## MgZn3O4 (space group Pmc21), P substituting for O (site 3 of 4), 1 in 16
DFT-PBEsol results
remark: doubtful
total spin moment ms of the cell: 0.125 μB
maximum local spin moment: 0.038 μB

## ordered W0.4Mo0.6S1.8Se0.2 (space group Cm, #8)
r2SCAN+D3(BJ) results
V/N: 18 Å3/atom

## ZrNi6Si4 (space group P-6m2, #187), Ge_{Si} defect (6-fold site), 25% Ge doping
DFT-HSE06 results
remark: doubtful: the average over energy may be far from the value at the Fermi level itself, and can even change the other way
electronic DOS in a window of about ±0.4 eV centered on the Fermi energy: 0.350 states/eV per atom

## Ni6InPdSn3Sb (space group Pmm2, #25)
r2SCAN+rVV10 results
electronic DOS in a window of about ±0.4 eV centered on the Fermi energy: 0.554 states/eV per atom